Simulation summary

Q: What does r²SCAN give for D023-ZrGa3?
A: The states at the Fermi level is 0.21 per eV per atom.

Task: estimate the r2SCAN+rVV10 result for Po5 Tl2 [C2/m].
Answer: states at the Fermi level 0.40 per eV per atom

Q: What does r²SCAN give for In1 Pd2 Y3 [P4/mmm]?
A: The states at the Fermi level is 0.57 per eV per atom.

Task: estimate the r²SCAN result for Pt1 Sb5 Ti10 [I422].
Answer: states at the Fermi level 0.62 per eV per atom

Q: What does r²SCAN give for Al1 Hf4 Sn1 [I422]?
A: The states at the Fermi level is 0.55 per eV per atom.

Task: estimate the r²SCAN result for Al5 Mg2 [C2/c].
Answer: states at the Fermi level 0.36 per eV per atom

Task: estimate the r2SCAN+rVV10 result for Bi1 Sn2 Te1 [I41/amd].
Answer: states at the Fermi level 0.46 per eV per atom

Q: What does r²SCAN give for La2IrAuGa [P21/m]?
A: The states at the Fermi level is 0.80 per eV per atom.

Task: estimate the r²SCAN result for Mg3 Sr1 Zn1 [P21/m].
Answer: states at the Fermi level 0.49 per eV per atom

Task: estimate the r²SCAN result for Ca3 In2 Mg1 [Cmmm].
Answer: states at the Fermi level 0.53 per eV per atom

Q: What does r²SCAN give for LaIn2 [P6/mmm]?
A: The states at the Fermi level is 0.54 per eV per atom.

Q: What does r²SCAN give for Sc2WB6 [P6/mmm]?
A: The states at the Fermi level is 0.11 per eV per atom.